DFT results

r²SCAN run on InGaZnO4 in the amorphous state, Ga atom (bonded to 5 O; 3.95 Å from the defect) at an O vacancy (charge +2; the missing O was bonded to 1 Ga and 2 Zn; nearest metals Zn at 2.2 Å, Ga at 2.5 Å, Zn at 2.8 Å, Ga at 3.1 Å and Ga at 3.5 Å) (remark: such values missed their lab check; a learned potential made the glass) finished: ⁷¹Ga QCC (C_Q) = 24.4 MHz, EFG asymmetry parameter η = 0.45
r2SCAN with semicore states run on Ga2O3 in the amorphous state, Ga atom (bonded to 5 O at 1.87 to 2.13 Å), melt-quench model no. 4, without defects (remark: such values missed their lab check; a learned potential made the glass) finished: ⁷¹Ga QCC (C_Q) = -27.5 MHz
r²SCAN run on amorphous In-Ga-Zn-O (In:Ga:Zn = 1:1:2), Ga atom (bonded to 4 O; 3.29 Å from the defect) at an O vacancy holding one H (charge -1; as H on metal; the missing O was bonded to 1 Ga and 2 Zn; nearest metals Zn at 1.6 Å, Zn at 1.9 Å, Ga at 2.0 Å, Zn at 2.9 Å and Ga at 3.3 Å) (remark: such values missed their lab check; a learned potential made the glass; it may ionize in a larger cell; metals trap two of the electrons, and in HSE06 such forms are almost never as stable as charge +1) finished: ⁷¹Ga QCC (C_Q) = 12.8 MHz, EFG asymmetry parameter η = 0.83
LAK on r2SCAN geometries run on amorphous In-Ga-Zn oxide (In:Ga:Zn = 1:3:2), Ga atom (bonded to 6 O; to 4 O without the defect; 3.89 Å from the defect) at an O vacancy (charge +2; the missing O was bonded to 1 In, 1 Ga and 1 Zn; nearest metals In at 2.2 Å, Ga at 2.5 Å, Zn at 2.7 Å, Zn at 3.0 Å and Ga at 3.8 Å) (remark: such values missed their lab check; a learned potential made the glass; includes a lasting rearrangement of the glass) finished: ⁷¹Ga QCC (C_Q) = 14.9 MHz
r²SCAN run on amorphous In-Ga-Zn-O (In:Ga:Zn = 1:2:1), Ga atom (bonded to 5 O; 3.86 Å from the defect) at an O vacancy holding two H (charge 0; as two H on metals; the missing O was bonded to 1 In, 2 Ga and 1 Zn; nearest metals Zn at 1.9 Å, Ga at 2.0 Å, In at 2.2 Å, Ga at 3.0 Å and Ga at 3.2 Å) (remark: such values missed their lab check; a learned potential made the glass; includes a lasting rearrangement of the glass) finished: ⁷¹Ga QCC (C_Q) = 13.3 MHz, EFG asymmetry parameter η = 0.50
LAK on r2SCAN geometries run on amorphous In-Ga-O with In:Ga = 1:1, Ga atom (bonded to 4 O; 3.56 Å from the defect) at an O vacancy holding one H (charge -1; as H on metal; the missing O was bonded to 3 In and 1 Ga; nearest metals Ga at 1.7 Å, In at 1.8 Å, In at 2.5 Å, Ga at 3.6 Å and Ga at 3.7 Å) (remark: such values missed their lab check; a learned potential made the glass; metals trap two of the electrons, and in HSE06 such forms are almost never as stable as charge +1) finished: ⁷¹Ga QCC (C_Q) = 10.5 MHz
r2SCAN with semicore states run on amorphous In-Ga oxide (In:Ga = 1:2), Ga atom (bonded to 4 O at 1.83 to 1.89 Å) (the lower in coupling of 2 such), defect-free, quenched sample 1 (remark: such values missed their lab check; a learned potential made the glass) finished: ⁷¹Ga QCC (C_Q) = 16.9 MHz
LAK on r2SCAN geometries run on amorphous In-Ga-Zn oxide (In:Ga:Zn = 2:1:2), Ga atom (bonded to 4 O; 2.34 Å from the defect) at interstitial H (charge +1; as a hydroxyl; nearest metals Ga at 2.3 Å, Zn at 2.5 Å, In at 2.5 Å, Ga at 2.6 Å and Zn at 2.9 Å) (remark: such values missed their lab check; a learned potential made the glass) finished: ⁷¹Ga QCC (C_Q) = -10.4 MHz
HSE06 on r2SCAN geometries run on amorphous Ga-Zn-O with Ga:Zn = 1:1, Ga atom (bonded to 5 O at 1.88 to 2.02 Å), melt-quench model no. 2, without defects (remark: such values missed their lab check; a learned potential made the glass; the sign means little, as η is near 1) finished: ⁷¹Ga QCC (C_Q) = 12.9 MHz
LAK on r2SCAN geometries run on amorphous In-Ga-Zn-O (In:Ga:Zn = 2:1:3), Ga atom (bonded to 5 O; to 4 O without the defect; 3.83 Å from the defect) at an O vacancy holding one H (charge -1; as H on metal; the missing O was bonded to 2 In and 2 Zn; nearest metals Zn at 1.9 Å, In at 1.9 Å, Zn at 2.3 Å, In at 2.6 Å and Zn at 3.7 Å) (remark: such values missed their lab check; a learned potential made the glass; it may ionize in a larger cell; metals trap two of the electrons, and in HSE06 such forms are almost never as stable as charge +1; the sign means little, as η is near 1) finished: ⁷¹Ga QCC (C_Q) = -9.3 MHz
HSE06 on r2SCAN geometries run on amorphous In-Ga-Zn-O (In:Ga:Zn = 2:2:1), Ga atom (bonded to 4 O; 2.80 Å from the defect) at interstitial H (charge -1; as a hydroxyl; nearest metals Zn at 2.5 Å, Ga at 2.5 Å, In at 2.7 Å, Ga at 2.8 Å and Ga at 2.8 Å) (remark: such values missed their lab check; a learned potential made the glass; metals trap two of the electrons, and in HSE06 such forms are almost never as stable as charge +1) finished: ⁷¹Ga QCC (C_Q) = -19.4 MHz
r2SCAN with semicore states run on amorphous In-Ga-Zn-O (In:Ga:Zn = 2:3:1), Ga atom (bonded to 5 O at 1.86 to 2.04 Å), melt-quench model no. 2, without defects (remark: such values missed their lab check; a learned potential made the glass) finished: ⁷¹Ga QCC (C_Q) = 16.8 MHz